{"compound": "FeClF", "space_group": "P42/mmc", "method": "r2SCAN+U shifted to the HSE06 gap", "direct absorption onset at α = 1 μm⁻¹ [eV]": 4.39, "theoretical absorption onset relative to the band gap [eV]": 0.05, "direct absorption onset at α = 10 μm⁻¹ [eV]": 4.97, "direct contribution to the absorption coefficient at 589 nm [per μm]": 0.00, "ideal solar conversion efficiency of a 0.5 micron thick PV cell without phonon-assisted absorption [%]": 0.0}
{"compound": "CsGaSe3", "space_group": "P21/c", "method": "r2SCAN+rVV10 shifted to the HSE06 gap", "direct absorption onset at α = 1 μm⁻¹ [eV]": 3.01, "theoretical absorption onset relative to the band gap [eV]": 0.28, "direct absorption onset at α = 10 μm⁻¹ [eV]": 3.34, "direct contribution to the absorption coefficient at 589 nm [per μm]": 0.00, "ideal solar conversion efficiency of a 0.5 micron thick PV cell without phonon-assisted absorption [%]": 4.4}
{"compound": "C₈H₄N₈Tl₂", "space_group": "No. 15", "method": "r2SCAN+rVV10 shifted to the HSE06 gap", "direct absorption onset at α = 1 μm⁻¹ [eV]": 3.92, "theoretical absorption onset relative to the band gap [eV]": 0.08, "direct absorption onset at α = 10 μm⁻¹ [eV]": 3.92, "direct contribution to the absorption coefficient at 589 nm [per μm]": 0.00, "ideal solar conversion efficiency of a 0.5 micron thick PV cell without phonon-assisted absorption [%]": 0.1}
{"compound": "PbHf(AsO4)2", "space_group": "C2/m", "method": "r2SCAN shifted to the HSE06 gap + SOC", "direct absorption onset at α = 1 μm⁻¹ [eV]": 5.18, "theoretical absorption onset relative to the band gap [eV]": 0.09, "direct absorption onset at α = 10 μm⁻¹ [eV]": 5.34, "direct contribution to the absorption coefficient at 589 nm [per μm]": 0.00, "ideal solar conversion efficiency of a 0.5 micron thick PV cell without phonon-assisted absorption [%]": 0.0}
{"compound": "BaNa₂O₆Si₂", "space_group": "No. 4", "method": "r2SCAN shifted to the HSE06 gap", "direct absorption onset at α = 1 μm⁻¹ [eV]": 6.67, "theoretical absorption onset relative to the band gap [eV]": 0.60, "direct absorption onset at α = 10 μm⁻¹ [eV]": 7.45, "direct contribution to the absorption coefficient at 589 nm [per μm]": 0.00, "ideal solar conversion efficiency of a 0.5 micron thick PV cell without phonon-assisted absorption [%]": 0.0}
{"compound": "Bi3BO6", "space_group": "Pnma", "method": "r2SCAN shifted to the HSE06 gap", "direct absorption onset at α = 1 μm⁻¹ [eV]": 3.59, "theoretical absorption onset relative to the band gap [eV]": 0.36, "direct absorption onset at α = 10 μm⁻¹ [eV]": 3.88, "direct contribution to the absorption coefficient at 589 nm [per μm]": 0.00, "ideal solar conversion efficiency of a 0.5 micron thick PV cell without phonon-assisted absorption [%]": 0.9}
{"compound": "As₂Ba₂O₆Pb", "space_group": "No. 166", "method": "r2SCAN shifted to the HSE06 gap", "direct absorption onset at α = 1 μm⁻¹ [eV]": 4.12, "theoretical absorption onset relative to the band gap [eV]": 0.40, "direct absorption onset at α = 10 μm⁻¹ [eV]": 4.26, "direct contribution to the absorption coefficient at 589 nm [per μm]": 0.00, "ideal solar conversion efficiency of a 0.5 micron thick PV cell without phonon-assisted absorption [%]": 0.0}
{"compound": "strontium yttrium tantalate", "space_group": "No. 87", "method": "r2SCAN shifted to the HSE06 gap", "direct absorption onset at α = 1 μm⁻¹ [eV]": 5.62, "theoretical absorption onset relative to the band gap [eV]": 0.15, "direct absorption onset at α = 10 μm⁻¹ [eV]": 5.86, "direct contribution to the absorption coefficient at 589 nm [per μm]": 0.00, "ideal solar conversion efficiency of a 0.5 micron thick PV cell without phonon-assisted absorption [%]": 0.0}
{"compound": "Ba₂Br₂O", "space_group": "No. 72", "method": "r2SCAN+rVV10 shifted to the HSE06 gap", "direct absorption onset at α = 1 μm⁻¹ [eV]": 5.03, "theoretical absorption onset relative to the band gap [eV]": 0.61, "direct absorption onset at α = 10 μm⁻¹ [eV]": 6.05, "direct contribution to the absorption coefficient at 589 nm [per μm]": 0.00, "ideal solar conversion efficiency of a 0.5 micron thick PV cell without phonon-assisted absorption [%]": 0.0}
{"compound": "C₂₆H₂₂Ag₂F₁₄O₄S₂", "space_group": "No. 2", "method": "r2SCAN+rVV10 shifted to the HSE06 gap", "direct absorption onset at α = 1 μm⁻¹ [eV]": 4.34, "theoretical absorption onset relative to the band gap [eV]": 0.04, "direct absorption onset at α = 10 μm⁻¹ [eV]": 4.63, "direct contribution to the absorption coefficient at 589 nm [per μm]": 0.00, "ideal solar conversion efficiency of a 0.5 micron thick PV cell without phonon-assisted absorption [%]": 0.0}
{"compound": "Ba₂NiO₁₂Te₃", "space_group": "No. 166", "method": "r2SCAN+U shifted to the HSE06 gap", "direct absorption onset at α = 1 μm⁻¹ [eV]": 3.61, "theoretical absorption onset relative to the band gap [eV]": 0.76, "direct absorption onset at α = 10 μm⁻¹ [eV]": 4.45, "direct contribution to the absorption coefficient at 589 nm [per μm]": 0.00, "ideal solar conversion efficiency of a 0.5 micron thick PV cell without phonon-assisted absorption [%]": 1.5}
{"compound": "CuNb2O6", "space_group": "P-1", "method": "r2SCAN shifted to the HSE06 gap", "direct absorption onset at α = 1 μm⁻¹ [eV]": 3.97, "theoretical absorption onset relative to the band gap [eV]": 0.20, "direct absorption onset at α = 10 μm⁻¹ [eV]": 4.03, "direct contribution to the absorption coefficient at 589 nm [per μm]": 0.00, "ideal solar conversion efficiency of a 0.5 micron thick PV cell without phonon-assisted absorption [%]": 0.0}
{"compound": "Cd₂CsH₈K₃", "space_group": "No. 164", "method": "r2SCAN shifted to the HSE06 gap", "direct absorption onset at α = 1 μm⁻¹ [eV]": 3.70, "theoretical absorption onset relative to the band gap [eV]": 0.03, "direct absorption onset at α = 10 μm⁻¹ [eV]": 4.46, "direct contribution to the absorption coefficient at 589 nm [per μm]": 0.00, "ideal solar conversion efficiency of a 0.5 micron thick PV cell without phonon-assisted absorption [%]": 0.5}
{"compound": "calcium metatantalate", "space_group": "No. 162", "method": "r2SCAN shifted to the HSE06 gap", "direct absorption onset at α = 1 μm⁻¹ [eV]": 5.91, "theoretical absorption onset relative to the band gap [eV]": 0.05, "direct absorption onset at α = 10 μm⁻¹ [eV]": 6.15, "direct contribution to the absorption coefficient at 589 nm [per μm]": 0.00, "ideal solar conversion efficiency of a 0.5 micron thick PV cell without phonon-assisted absorption [%]": 0.0}
{"compound": "CaO₈P₂Si", "space_group": "No. 147", "method": "r2SCAN shifted to the HSE06 gap", "direct absorption onset at α = 1 μm⁻¹ [eV]": 8.36, "theoretical absorption onset relative to the band gap [eV]": 0.46, "direct absorption onset at α = 10 μm⁻¹ [eV]": 8.63, "direct contribution to the absorption coefficient at 589 nm [per μm]": 0.00, "ideal solar conversion efficiency of a 0.5 micron thick PV cell without phonon-assisted absorption [%]": 0.0}
{"compound": "Cl₅ILa₂", "space_group": "No. 6", "method": "r2SCAN+rVV10 shifted to the HSE06 gap", "direct absorption onset at α = 1 μm⁻¹ [eV]": 4.78, "theoretical absorption onset relative to the band gap [eV]": 0.09, "direct absorption onset at α = 10 μm⁻¹ [eV]": 4.87, "direct contribution to the absorption coefficient at 589 nm [per μm]": 0.00, "ideal solar conversion efficiency of a 0.5 micron thick PV cell without phonon-assisted absorption [%]": 0.0}
{"compound": "F₅Tl", "space_group": "No. 8", "method": "r2SCAN+rVV10 shifted to the HSE06 gap", "direct absorption onset at α = 1 μm⁻¹ [eV]": 5.02, "theoretical absorption onset relative to the band gap [eV]": 0.39, "direct absorption onset at α = 10 μm⁻¹ [eV]": 5.22, "direct contribution to the absorption coefficient at 589 nm [per μm]": 0.00, "ideal solar conversion efficiency of a 0.5 micron thick PV cell without phonon-assisted absorption [%]": 0.0}
{"compound": "Rb2Hf3OF12", "space_group": "R-3m", "method": "r2SCAN shifted to the HSE06 gap", "direct absorption onset at α = 1 μm⁻¹ [eV]": 8.42, "theoretical absorption onset relative to the band gap [eV]": 0.01, "direct absorption onset at α = 10 μm⁻¹ [eV]": 8.42, "direct contribution to the absorption coefficient at 589 nm [per μm]": 0.00, "ideal solar conversion efficiency of a 0.5 micron thick PV cell without phonon-assisted absorption [%]": 0.0}
{"compound": "CsO₁₂P₄Tb", "space_group": "No. 4", "method": "r2SCAN shifted to the HSE06 gap", "remark": "4f levels left out", "direct absorption onset at α = 1 μm⁻¹ [eV]": 8.03, "theoretical absorption onset relative to the band gap [eV]": 0.81, "direct absorption onset at α = 10 μm⁻¹ [eV]": 8.78, "direct contribution to the absorption coefficient at 589 nm [per μm]": 0.00, "ideal solar conversion efficiency of a 0.5 micron thick PV cell without phonon-assisted absorption [%]": 0.0}
{"compound": "CaFHO", "space_group": "No. 31", "method": "r2SCAN shifted to the HSE06 gap", "direct absorption onset at α = 1 μm⁻¹ [eV]": 6.99, "theoretical absorption onset relative to the band gap [eV]": 0.05, "direct absorption onset at α = 10 μm⁻¹ [eV]": 8.70, "direct contribution to the absorption coefficient at 589 nm [per μm]": 0.00, "ideal solar conversion efficiency of a 0.5 micron thick PV cell without phonon-assisted absorption [%]": 0.0}
{"compound": "EuH₂K₃O₁₀Si₃", "space_group": "No. 62", "method": "r2SCAN shifted to the HSE06 gap", "direct absorption onset at α = 1 μm⁻¹ [eV]": 4.21, "theoretical absorption onset relative to the band gap [eV]": 0.12, "direct absorption onset at α = 10 μm⁻¹ [eV]": 4.27, "direct contribution to the absorption coefficient at 589 nm [per μm]": 0.00, "ideal solar conversion efficiency of a 0.5 micron thick PV cell without phonon-assisted absorption [%]": 0.0}
{"compound": "Ag₃CN₃O₆S", "space_group": "No. 2", "method": "r2SCAN shifted to the HSE06 gap", "direct absorption onset at α = 1 μm⁻¹ [eV]": 3.78, "theoretical absorption onset relative to the band gap [eV]": 0.38, "direct absorption onset at α = 10 μm⁻¹ [eV]": 4.62, "direct contribution to the absorption coefficient at 589 nm [per μm]": 0.00, "ideal solar conversion efficiency of a 0.5 micron thick PV cell without phonon-assisted absorption [%]": 0.5}
{"compound": "AsCeNaO₅", "space_group": "No. 15", "method": "r2SCAN shifted to the HSE06 gap", "direct absorption onset at α = 1 μm⁻¹ [eV]": 4.44, "theoretical absorption onset relative to the band gap [eV]": 0.39, "direct absorption onset at α = 10 μm⁻¹ [eV]": 4.79, "direct contribution to the absorption coefficient at 589 nm [per μm]": 0.00, "ideal solar conversion efficiency of a 0.5 micron thick PV cell without phonon-assisted absorption [%]": 0.0}
{"compound": "AgO₅SeTa", "space_group": "No. 57", "method": "r2SCAN shifted to the HSE06 gap", "direct absorption onset at α = 1 μm⁻¹ [eV]": 4.03, "theoretical absorption onset relative to the band gap [eV]": 0.40, "direct absorption onset at α = 10 μm⁻¹ [eV]": 5.15, "direct contribution to the absorption coefficient at 589 nm [per μm]": 0.00, "ideal solar conversion efficiency of a 0.5 micron thick PV cell without phonon-assisted absorption [%]": 0.2}
{"compound": "β-berlinite (aluminum phosphate)", "method": "r2SCAN shifted to the HSE06 gap", "direct absorption onset at α = 1 μm⁻¹ [eV]": 9.18, "theoretical absorption onset relative to the band gap [eV]": 1.75, "direct absorption onset at α = 10 μm⁻¹ [eV]": 9.58, "direct contribution to the absorption coefficient at 589 nm [per μm]": 0.00, "ideal solar conversion efficiency of a 0.5 micron thick PV cell without phonon-assisted absorption [%]": 0.0}
{"compound": "cadmium hypophosphite", "space_group": "No. 15", "method": "r2SCAN+rVV10 shifted to the HSE06 gap", "direct absorption onset at α = 1 μm⁻¹ [eV]": 6.47, "theoretical absorption onset relative to the band gap [eV]": 0.11, "direct absorption onset at α = 10 μm⁻¹ [eV]": 6.98, "direct contribution to the absorption coefficient at 589 nm [per μm]": 0.00, "ideal solar conversion efficiency of a 0.5 micron thick PV cell without phonon-assisted absorption [%]": 0.0}
{"compound": "BaH₂O₁₄P₄Si", "space_group": "No. 2", "method": "r2SCAN shifted to the HSE06 gap", "direct absorption onset at α = 1 μm⁻¹ [eV]": 8.61, "theoretical absorption onset relative to the band gap [eV]": 0.74, "direct absorption onset at α = 10 μm⁻¹ [eV]": 9.14, "direct contribution to the absorption coefficient at 589 nm [per μm]": 0.00, "ideal solar conversion efficiency of a 0.5 micron thick PV cell without phonon-assisted absorption [%]": 0.0}
{"compound": "F₄H₂Sn", "space_group": "No. 9", "method": "r2SCAN+rVV10 shifted to the HSE06 gap", "direct absorption onset at α = 1 μm⁻¹ [eV]": 5.79, "theoretical absorption onset relative to the band gap [eV]": 0.08, "direct absorption onset at α = 10 μm⁻¹ [eV]": 6.13, "direct contribution to the absorption coefficient at 589 nm [per μm]": 0.00, "ideal solar conversion efficiency of a 0.5 micron thick PV cell without phonon-assisted absorption [%]": 0.0}
{"compound": "KN₂Pa", "space_group": "No. 166", "method": "r2SCAN shifted to the HSE06 gap + SOC", "direct absorption onset at α = 1 μm⁻¹ [eV]": 3.33, "theoretical absorption onset relative to the band gap [eV]": 0.32, "direct absorption onset at α = 10 μm⁻¹ [eV]": 3.64, "direct contribution to the absorption coefficient at 589 nm [per μm]": 0.00, "ideal solar conversion efficiency of a 0.5 micron thick PV cell without phonon-assisted absorption [%]": 2.0}
{"compound": "silver sodium nitrite", "space_group": "No. 43", "method": "r2SCAN shifted to the HSE06 gap", "direct absorption onset at α = 1 μm⁻¹ [eV]": 3.93, "theoretical absorption onset relative to the band gap [eV]": 0.15, "direct absorption onset at α = 10 μm⁻¹ [eV]": 3.98, "direct contribution to the absorption coefficient at 589 nm [per μm]": 0.00, "ideal solar conversion efficiency of a 0.5 micron thick PV cell without phonon-assisted absorption [%]": 0.1}
{"compound": "Ba2Tb2Mn4O11", "space_group": "Ibam", "method": "r2SCAN+U shifted to the HSE06 gap", "remark": "4f levels left out", "direct absorption onset at α = 1 μm⁻¹ [eV]": 3.12, "theoretical absorption onset relative to the band gap [eV]": 0.19, "direct absorption onset at α = 10 μm⁻¹ [eV]": 3.24, "direct contribution to the absorption coefficient at 589 nm [per μm]": 0.00, "ideal solar conversion efficiency of a 0.5 micron thick PV cell without phonon-assisted absorption [%]": 3.1}
{"compound": "beta-BiB3O6", "space_group": "P21/c", "method": "r2SCAN shifted to the HSE06 gap + SOC", "direct absorption onset at α = 1 μm⁻¹ [eV]": 4.79, "theoretical absorption onset relative to the band gap [eV]": 0.19, "direct absorption onset at α = 10 μm⁻¹ [eV]": 5.04, "direct contribution to the absorption coefficient at 589 nm [per μm]": 0.00, "ideal solar conversion efficiency of a 0.5 micron thick PV cell without phonon-assisted absorption [%]": 0.0}